Calculated properties

Task: estimate the LDA result for θ-Al2O3 (C2/m) (-1.5% biaxial strain in the (001) plane).
Answer: hole effective mass m_h* harmonically averaged over directions 3.485 m_e, ΔE vs. the undeformed cell 4.595 meV per atom and ⟨σ_∥⟩ (tension positive) -5.157 GPa

Q: What does PBEsol give for rhombohedral VTaCSi (R3m, #160) (+2.4% (0001) biaxial strain)?
A: The electronic DOS in a window of about ±0.2 eV centered on the Fermi energy is 0.837 states/eV per atom and the average Fermi velocity is 3.590 10⁵ m/s.

Task: estimate the r2SCAN result for tetragonal LiFe2BiO4 (P4/nmm, #129).
Answer: largest local magnetic moment (spin contribution) 3.590 μ_B

Task: estimate the r2SCAN+rVV10 result for trigonal NbSi5C6 (P3m1, #156).
Answer: electronic DOS in a window of about ±0.4 eV centered on the Fermi energy 0.182 states/eV per atom

Task: estimate the PBE result for InGaPAs (I212121) (-1.5% uniaxial strain along [010]).
Answer: ΔE vs. the undeformed cell 1.072 meV per atom and uniaxial stress (tension positive) -0.903 GPa

Task: estimate the PBEsol result for rhombohedral PtNi3Si4 (R3, #146) (-4.5% (0001) biaxial strain).
Answer: atomic volume 11.8 Å³ per atom

Q: What does PBE give for CdCoO2 (Pmmm)?
A: The cell length a is 3.219 angstrom, the b-axis lattice constant is 3.266 angstrom, the length of lattice vector c is 4.538 angstrom, the density is 7.079 g/cm3 and the mean nearest-neighbor separation is 2.269 angstrom.

Task: estimate the LDA result for HfTi5N6 (C2/m) (+1.6% biaxial strain in the (010) plane, other dimensions held).
Answer: electronic DOS in a window of about ±0.4 eV centered on the Fermi energy 0.414 states/eV per atom, ΔE vs. the undeformed cell 10.52 meV per atom and ⟨σ_∥⟩ (tension positive) 10.96 GPa

Q: What does optB88-vdW give for NbW3Se6Te2 (Pm) (+0.8% uniaxial strain along [010]) (remark: doubtful)?
A: The electronic DOS in a window of about ±0.4 eV centered on the Fermi energy is 0.275 states/eV per atom.

Task: estimate the PBEsol result for Ba3SrZr2O8 (Amm2) (-1.5% uniaxial strain along [001]) (remark: doubtful).
Answer: conduction-band effective mass 0.52 m_e

Task: estimate the r2SCAN result for gamma′-Cu3Al (-3% (001) biaxial strain).
Answer: electronic DOS in a window of about ±0.2 eV centered on the Fermi energy 0.268 states/eV per atom and ⟨σ_∥⟩ (tension positive) -8.394 GPa

Q: What does PET-OMAD-S (machine-learned potential) give for orthorhombic Ga6P5As (C222, #21)?
A: The isotropic shear modulus μ (Hill approximation) is 43.51 GPa and the VRH-averaged elastic modulus E is 109.4 GPa.

Q: What does LDA give for CdI2-type NiO2 (-1% (0001) biaxial strain)?
A: The atomic volume is 8.8 Å³ per atom.

Task: estimate the SevenNet-l3i5 (machine-learned potential) result for orthorhombic Cd7S3Se2Te2 (Imm2, #44) (-0.5% (010) biaxial strain).
Answer: ΔE vs. the undeformed cell 0.308 meV per atom and ⟨σ_∥⟩ (tension positive) -0.332 GPa

Q: What does PBE give for a sheet of Hf3Se5S (+0.8% biaxial strain in its plane)?
A: The IP is 5.75 eV.

Task: estimate the PET-MAD-S 1.6 (machine-learned potential) result for tetragonal TiHfCN (P4/mmm, #123) ((001) biaxial strain, ε_∥ = +2%, ε_⊥ = 0) (remark: without LO-TO splitting).
Answer: top zone-centre optical mode 632 cm^-1